{"formula": "ScIn₂AlGaN₅", "sg": "Cm, monoclinic", "xc": "HSE06", "electron effective mass m* [m_0]": 0.25}
{"formula": "SnGe₃Se₄S₄", "sg": "P1, triclinic", "xc": "r2SCAN+D3(BJ)", "electron effective mass m* [m_0]": 0.64}
{"formula": "Mo₂S₂SeTe", "sg": "Pm, monoclinic", "case": "2D sheet, 1-layer", "xc": "rVV10", "electron effective mass m* [m_0]": 0.60}
{"formula": "Cu2B2S2TeSe", "sg": "C2", "xc": "r2SCAN", "remark": "doubtful: two programs disagree under PBEsol", "electron effective mass m* [m_0]": 0.41}
{"formula": "RbNaMgO2", "sg": "C2/c", "xc": "HLE16", "electron effective mass m* [m_0]": 0.47}
{"formula": "InGaSTe", "sg": "R3m, rhombohedral", "case": "2D sheet, thickness of 3 layers", "xc": "optB88-vdW", "electron effective mass m* [m_0]": 0.18}
{"formula": "InGaSe2", "sg": "C2/m", "case": "sheet, 2 layers", "xc": "rev-vdW-DF2", "electron effective mass m* [m_0]": 0.14}
{"formula": "Si4SeS3", "sg": "P1", "xc": "HSE06", "electron effective mass m* [m_0]": 0.32}
{"formula": "CdZn₃S₃Te", "sg": "Cm, monoclinic", "xc": "PBEsol", "remark": "doubtful: the gap is so narrow that the bands may be inverted", "electron effective mass m* [m_0]": 0.12}
{"formula": "calcium mercury bromide Ca₂HgBr₆", "sg": "C2/m, monoclinic", "case": "2D sheet, thickness of 2 layers", "xc": "rVV10", "electron effective mass m* [m_0]": 0.48}
{"formula": "SrLaScSnO₆", "sg": "R3, rhombohedral", "xc": "r2SCAN", "remark": "doubtful", "electron effective mass m* [m_0]": 1.43}
{"formula": "Ga₂PAs", "sg": "Pmc2₁, orthorhombic", "xc": "r2SCAN", "electron effective mass m* [m_0]": 0.17}
{"formula": "Pb₆Se₅Te", "sg": "P-3m1, trigonal", "xc": "vdW-DF-C09", "remark": "doubtful", "electron effective mass m* [m_0]": 0.13}
{"formula": "NbSe2Br2", "sg": "C2/m", "xc": "LDA", "remark": "doubtful", "electron effective mass m* [m_0]": 0.58}
{"formula": "Na₆H₂ClF₃", "sg": "Cm, monoclinic", "xc": "r2SCAN", "electron effective mass m* [m_0]": 0.53}
{"formula": "Zn3HgS4", "sg": "P63mc", "xc": "r2SCAN", "electron effective mass m* [m_0]": 0.17}
{"formula": "Ir₄Bi₄TeS₃", "sg": "R3, rhombohedral", "xc": "r2SCAN", "electron effective mass m* [m_0]": 0.43}
{"formula": "SrBe2P2", "sg": "I4/mmm", "xc": "LAK", "electron effective mass m* [m_0]": 0.58}
{"formula": "NaCu₂CaYS₄", "sg": "P-42m, tetragonal", "xc": "r2SCAN", "electron effective mass m* [m_0]": 0.36}
{"formula": "Pb₈S₄Te₃Se", "case": "2D sheet", "xc": "PBEsol", "electron effective mass m* [m_0]": 0.19}
{"formula": "cesium gold bromide Cs₃Au₂Br", "sg": "P4/mmm, tetragonal", "xc": "PBEsol", "remark": "doubtful", "electron effective mass m* [m_0]": 0.36}
{"formula": "Cd₅ZnS₂Se₄", "sg": "P31m, trigonal", "xc": "PBEsol", "electron effective mass m* [m_0]": 0.08}
{"formula": "SbSeO", "sg": "C2, monoclinic", "xc": "HLE17", "electron effective mass m* [m_0]": 0.47}
{"formula": "V2MnBr6", "sg": "C2/m", "case": "sheet, 2 layers", "xc": "SOGGA", "remark": "not the ground state; doubtful: the gap is so narrow that the bands may be inverted", "electron effective mass m* [m_0]": 1.36}